Simulation summary

Within rev-vdW-DF2, N(CH3)2 adsorbed on the Si-terminated (112) surface of tetragonal MoSi2 precovered with Si at 14.5 nm⁻² (simulation cell of 1.65 nm² in the surface plane) (remark: the surface itself rearranges; the search may have missed a lower arrangement of the layer) is found to have a minimum bond length from adsorbed-species nitrogen to surface silicon of 1.73 Å, a length of the longest C-H bond within the adsorbed species of 1.11 Å and a C–N bond distance in the adsorbate of 1.46 Å.
Within rev-vdW-DF2, SiBr2N(CH3)2 adsorbed on Si-terminated TaSi2(10-12) is found to have a minimum bond length from adsorbed-species nitrogen to surface silicon of 1.94 Å, a minimum bond length from adsorbed-species silicon to surface tantalum of 2.61 Å, a shortest bond from adsorbate Si to surface Si of 2.67 Å, a C–N bond distance in the adsorbate of 1.49 Å, a N–Si bond distance in the adsorbate of 1.95 Å and a length of the longest Si-Br bond within the adsorbed species of 2.29 Å.
HNEtMe adsorbed on bare Si(100), with buckled dimers (p(2×2)) (coverage 0.85 × 10¹⁴ cm⁻², molecular state) was studied in r²SCAN+rVV10, where its min. d(N–Si), adsorbate N to surface Si equals 1.94 Å, its largest change in carbon-nitrogen bond length on adsorption equals 0.042 Å, its largest change in carbon-hydrogen bond length on adsorption equals -0.014 Å and its largest change in nitrogen-hydrogen bond length on adsorption equals 0.012 Å.
Within rev-vdW-DF2, tBuNH2 adsorbed on bare CoSi2(111), ending in a Si-Co-Si trilayer (coverage 0.91 × 10¹⁴ cm⁻², molecular state) is found to have a min. d(N–Si), adsorbate N to surface Si of 2.00 Å.
Within rev-vdW-DF2, the SiI2N(C(CH3)(NCH(CH3)2))(CH(CH3)2) adsorbate on the Ni/Si-terminated NiSi(111) slab is found to have a minimum bond length from adsorbed-species nitrogen to surface silicon of 1.90 Å, a minimum bond length from adsorbed-species silicon to surface nickel of 2.20 Å, a minimum bond length from adsorbed-species iodine to surface silicon of 2.82 Å, a longest C-C bond length in the adsorbate of 1.53 Å, a length of the longest C-N bond within the adsorbed species of 1.50 Å and a N–Si bond distance in the adsorbate of 1.86 Å.
Within r²SCAN+rVV10, SiMe3(NHSiMe3) adsorbed on dried amorphous SiO2, with strained, exposed Si and 1.4 free OH per nm² (coverage 0.69 × 10¹⁴ cm⁻², molecular state) (remark: one small patch, and a learned potential made the glass; the surface is metastable, as it has a lower form) is found to have a min. d(N–Si), adsorbate N to surface Si of 1.91 Å, a largest change in silicon-nitrogen bond length on adsorption of 0.127 Å, a largest change in silicon-carbon bond length on adsorption of -0.019 Å and a largest change in nitrogen-hydrogen bond length on adsorption of 0.016 Å.
HMe-amd adsorbed on Si-terminated IrSi(011) (axes b < a < c) (HMe-amd: N,N'-dimethylacetamidine) was studied in rev-vdW-DF2, where its minimum bond length from adsorbed-species nitrogen to surface silicon equals 1.86 Å, its length of the longest C-N bond within the adsorbed species equals 1.47 Å and its d(C–C) in the adsorbate equals 1.50 Å.
SiFN(CH3)2 adsorbate on PtSi(011) with Si termination, indexed with axes b < a < c was studied in rev-vdW-DF2, where its minimum bond length from adsorbed-species nitrogen to surface silicon equals 1.95 Å, its minimum bond length from adsorbed-species silicon to surface platinum equals 2.35 Å, its shortest bond from adsorbate Si to surface Si equals 2.86 Å, its length of the longest C-N bond within the adsorbed species equals 1.50 Å, its N–Si bond distance in the adsorbate equals 1.92 Å and its Si–F bond distance in the adsorbate equals 1.62 Å.
Within rev-vdW-DF2, SiI3OCH(CH2N(CH3)2)(CH3) adsorbed on Si-terminated NiSi2(111) is found to have a minimum bond length from adsorbed-species nitrogen to surface silicon of 2.17 Å, a d(C–C) in the adsorbate of 1.52 Å, a length of the longest C-N bond within the adsorbed species of 1.50 Å, a C–O bond distance in the adsorbate of 1.45 Å, an O–Si bond distance in the adsorbate of 1.63 Å and a length of the longest Si-I bond within the adsorbed species of 2.47 Å.
SiCl3N(CH3)2 adsorbed on Si-terminated tetragonal WSi2(112) was studied in rev-vdW-DF2, where its minimum bond length from adsorbed-species nitrogen to surface silicon equals 2.17 Å, its C–N bond distance in the adsorbate equals 1.50 Å, its N–Si bond distance in the adsorbate equals 1.80 Å and its length of the longest Si-Cl bond within the adsorbed species equals 2.05 Å.
CH3NH adsorbed on Si-terminated ZrSi2(021) (axes c < a < b) was studied in rev-vdW-DF2, where its minimum bond length from adsorbed-species nitrogen to surface silicon equals 1.83 Å, its minimum bond length from adsorbed-species nitrogen to surface zirconium equals 2.36 Å, its C–H bond distance in the adsorbate equals 1.10 Å, its C–N bond distance in the adsorbate equals 1.48 Å and its N–H bond distance in the adsorbate equals 1.03 Å.